Calculated properties

cubic Cu3YO4 (Pm-3n, cubic), neutral Vac_O defect, 32-site supercell, all Δμ = 0 relative to the elemental phases
functional: PBEsol
formation enthalpy: 2.54 eV

monoclinic PbFeSr2O6 (P21/c, monoclinic), neutral H_i defect, 40-site supercell, all Δμ = 0 relative to the elemental phases
functional: r²SCAN
remark: not the ground state
formation enthalpy: -0.71 eV

tetragonal Sr4Ba5 (I4/mmm, tetragonal), neutral Vac_Sr defect, 27-atom supercell, Ba-rich conditions
functional: r2SCAN+SOC
remark: doubtful: it includes the strain energy of another functional's geometry
formation enthalpy: 0.97 eV

monoclinic PbAgBr3 (Pm, monoclinic), neutral Vac_Pb defect, 35-site supercell, all Δμ = 0 relative to the elemental phases
functional: r2SCAN+rVV10
remark: doubtful: it includes the strain energy of another functional's geometry
formation enthalpy: 3.70 eV

tetragonal Rh3FeSc4 (I4/mmm, tetragonal), neutral Vac_Fe defect, 32-site supercell, all Δμ = 0 relative to the elemental phases
functional: PBEsol
formation enthalpy: 0.47 eV

tetragonal Zn5Ni3La2 (P-4m2, tetragonal), neutral Ni_i defect, 30-site supercell, all Δμ = 0 relative to the elemental phases
functional: AM05
remark: doubtful: it includes the strain energy of another functional's geometry
formation enthalpy: 0.03 eV

MnZnTi2O6 (R3), neutral Zn vacancy, 40-atom cell, from the pure elements
functional: r2SCAN+rVV10
formation enthalpy: 2.64 eV

orthorhombic In2Ni4LaCa (Pmm2, orthorhombic), neutral Ni_Ca defect, 32-site supercell, all Δμ = 0 relative to the elemental phases
functional: HSE06
remark: doubtful: it includes the strain energy of another functional's geometry
formation enthalpy: 2.33 eV

tetragonal In3PdPt12 (P4/mmm, tetragonal), neutral Vac_In defect (site 1 of 2), 32-site supercell, all Δμ = 0 relative to the elemental phases
functional: r²SCAN
formation enthalpy: 2.85 eV

rhombohedral AlGa7As7Sb (R3m, rhombohedral), neutral Al_As defect (site 3 of 7), 48-site supercell, all Δμ = 0 relative to the elemental phases
functional: r²SCAN
remark: doubtful
formation enthalpy: 3.66 eV

Y2PdGa (P21/m), neutral Pd vacancy, 32-atom cell, from the pure elements
functional: PBEsol
formation enthalpy: 2.43 eV

trigonal MnTi2Te6 (P-3m1, trigonal), neutral Vac_Te defect (site 1 of 3), 36-site supercell, all Δμ = 0 relative to the elemental phases
functional: r2SCAN+rVV10
formation enthalpy: 0.97 eV

orthorhombic ZnCdSeTe (I212121, orthorhombic), neutral Te_i defect, 32-site supercell, all Δμ = 0 relative to the elemental phases
functional: LDA
remark: doubtful: it includes the strain energy of another functional's geometry
formation enthalpy: 1.28 eV

In7GaSe4S4 (P1), neutral Se interstitial, 32-atom cell, from the pure elements
functional: r2SCAN+D3(BJ)
remark: doubtful: it includes the strain energy of another functional's geometry
formation enthalpy: 0.95 eV

L21 AlCu2Hf, neutral Vac_Cu defect, 32-site supercell, all Δμ = 0 relative to the elemental phases
functional: HSE06
remark: doubtful: it includes the strain energy of another functional's geometry
formation enthalpy: 0.53 eV

Ca2Pt3Cu (R-3m), neutral Pt-on-Ca antisite, 24-atom cell, from the pure elements
functional: PBEsol
formation enthalpy: 1.94 eV

TiSiNbGe3 (C2), neutral Ge vacancy (next to 3 Ge, 3 Nb, 2 Si and 2 Ti), 36-atom cell, from the pure elements
functional: PET-MAD-S 1.6 (machine-learned potential)
formation enthalpy: 1.31 eV

Mg5LaAg4 (P4/mmm), neutral La vacancy, 40-atom cell, from the pure elements
functional: r²SCAN
formation enthalpy: 1.14 eV

tetragonal CdAg2GeS4 (I-42m, tetragonal), neutral Vac_Ag defect, 32-site supercell, all Δμ = 0 relative to the elemental phases
functional: PET-OMAD-S (machine-learned potential)
formation enthalpy: 0.58 eV

hexagonal AlSc3N2 (P63/mmc, hexagonal), neutral Vac_N defect, 48-site supercell, all Δμ = 0 relative to the elemental phases
functional: HSE06
remark: doubtful: it includes the strain energy of another functional's geometry
formation enthalpy: 4.73 eV

In3Ga3AlSb7 (Cm), neutral In-on-Ga antisite (site 2 of 3), 42-atom cell, from the pure elements
functional: PBEsol
formation enthalpy: 0.05 eV

LaGa6Al (P4/mmm), neutral Al vacancy, 32-atom cell, from the pure elements
functional: MACE-MPA-0 (machine-learned potential)
formation enthalpy: 0.11 eV

rhombohedral Rh3Ca2P (R-3m, rhombohedral), neutral Vac_P defect, 24-site supercell, all Δμ = 0 relative to the elemental phases
functional: OFR2
formation enthalpy: 3.92 eV

monoclinic VZrO4 (P2/c, monoclinic), neutral Cu_i defect, 24-site supercell, all Δμ = 0 relative to the elemental phases
functional: r2SCAN+D3(BJ)-ATM
remark: doubtful: it includes the strain energy of another functional's geometry
formation enthalpy: 3.14 eV